Computed values

With r2SCAN meta-GGA, we obtain for Pt₆ThY in P4/mmm an ε″ (interband, 3 eV) of 20 and an ε″ (interband, 5 eV) of 12.
Calculations on Ga₅Pd₄Y₂ in Fmmm with r2SCAN meta-GGA yield an ε″ (interband, 0.5 eV) of 68, an ε″ (interband, 0.75 eV) of 49, an ε″ (interband, 1 eV) of 38, an ε″ (interband, 1.25 eV) of 31, an ε″ (interband, 1.5 eV) of 26 and an ε″ (interband, 2 eV) of 17.
With r2SCAN+rVV10, we obtain for GaMgBa₃ in Cmcm an ε″ (interband, 3 eV) of 5.3 and an ε″ (interband, 5 eV) of 2.0.
With r2SCAN meta-GGA, we obtain for YAgIn2 in P4/mmm an ε″ (interband, 3 eV) of 9.2 and an ε″ (interband, 5 eV) of 7.4.
With r2SCAN meta-GGA, we obtain for SnAu₅Sc₆ in Immm an ε″ (interband, 3 eV) of 10 and an ε″ (interband, 5 eV) of 8.9.
With r2SCAN meta-GGA, we obtain for Zr₂LaSi₄ in Immm an ε″ (interband, 0.5 eV) of 61, an ε″ (interband, 0.75 eV) of 42, an ε″ (interband, 1 eV) of 32, an ε″ (interband, 1.25 eV) of 27, an ε″ (interband, 1.5 eV) of 28 and an ε″ (interband, 2 eV) of 23.
With r2SCAN meta-GGA, we obtain for SrCaMg2Au4 in R-3m an ε″ (interband, 0.5 eV) of 48, an ε″ (interband, 0.75 eV) of 31, an ε″ (interband, 1 eV) of 16, an ε″ (interband, 1.25 eV) of 15, an ε″ (interband, 1.5 eV) of 11 and an ε″ (interband, 2 eV) of 9.8.
Calculations on Rh₂Ca₂Ge in Fdd2 with r2SCAN meta-GGA yield an ε″ (interband, 3 eV) of 11 and an ε″ (interband, 5 eV) of 5.8.